Compound & Space group & Case & Theory & Result \\
\hline
RbAgIrF6 & C2, monoclinic & - & r2SCAN & a-axis hole effective mass 14 m0 \\
CuInHfTe$_{2}$S & Cmcm & - & r2SCAN & valence-band separation E$_{v1}$ − E$_{v2}$ 0.05 eV \\
La$_{3}$Au$_{2}$ & I4/mmm & - & r2SCAN & La–Au nearest-neighbor distance 3.20 Å \\
LaRuIrSi$_{2}$ & I-4m2 & 193Ir Mössbauer effect & r2SCAN & δ$_{IS}$ (Ir, rel. to Ir metal) 0.14 mm/s \\
Ca$_{2}$Ni$_{6}$BP & R-3m & - & r2SCAN & modulus of the nickel nuclear quadrupole coupling e²Qq/h 4.09 MHz; highest ν$_{NQR}$(Ni) 2.05 MHz; V$_{zz}$(B) 0.51 ×10²¹ V/m²; quadrupole asymmetry parameter for boron 0.00; modulus of the boron nuclear quadrupole coupling e²Qq/h 0.503 MHz; highest ν$_{NQR}$(B) 0.251 MHz \\
CoPtGeAs & P3m1 & - & r2SCAN & bulk resistivity times mean free path along the axis where the product is largest 17.1 ×10⁻¹⁶ Ω m² \\
Ta4FePt & P4/mcc & - & r2SCAN+SOC & magneto-crystalline anisotropy energy density K$_{MCA}$ -3.44 MJ/m³; magnetic anisotropy ΔE -2.1 meV per magnetic atom; total spin magnetisation (μ₀M_spin) 0.08 T \\
V2MoS6 & C2/m & - & r2SCAN+rVV10 & elastic stiffness C46 28.8 GPa \\
MnFeNi$_{6}$ & P4/mmm & - & r2SCAN & net magnetic moment μ 1.35 μB/atom \\
LiTaOsGe & F-43m & - & r2SCAN & electron DOS effective mass 0.78 m0; effective density of states at the conduction band edge at 300 K 1.7e+19 per cm³; spacing of the two lowest CBs 1.48 eV; hole effective mass m$_{h}$* 0.51 m0; hole density-of-states effective mass 2.1 m0; valence band effective density of states N$_{v}$ at 300 K 7.4e+19 per cm³ \\
Nb14VW & P4/mmm & - & r2SCAN & avg. Bader vol. (Nb) 17.6 Å³; avg. Bader vol. (V) 14.3 Å³; avg. Bader vol. (W) 21.2 Å³ \\
ZrTi$_{2}$W & P4/mmm & - & r2SCAN & n(Zr 4d) per atom summed over filled states 3.2; E$_{F}$-referenced center of mass of the occupied Zr 4d partial DOS -1.32 eV; n(Ti 3d) per atom summed over filled states 2.9; E$_{F}$-referenced center of mass of the occupied Ti 3d partial DOS -1.40 eV; n(W 5d) per atom summed over filled states 5.2; E$_{F}$-referenced center of mass of the occupied W 5d partial DOS -1.86 eV \\
HfRu$_{5}$Ga$_{4}$ & P4/mmm & - & r2SCAN & interband ε$_{2}$ averaged over 800–2500 nm 16 \\
BaMgSn & P4/nmm & - & r2SCAN & bulk resistivity times mean free path along the axis where the product is largest 376 ×10⁻¹⁶ Ω m² \\
SbOF$_{3}$ & P-1 & - & r2SCAN+rVV10 & electron effective mass m* (in-plane) 0.62 m0; electron DOS effective mass 0.71 m0; effective density of states at the conduction band edge at 300 K 1.5e+19 per cm³; spacing of the two lowest CBs 1.86 eV; hole effective mass m$_{h}$* 12 m0; hole effective mass parallel to the layers 19 m0 \\
Sc$_{3}$RuB$_{7}$ & Cmcm & - & r2SCAN & elastic stiffness C44 203 GPa; elastic stiffness C55 199 GPa; elastic stiffness C66 192 GPa \\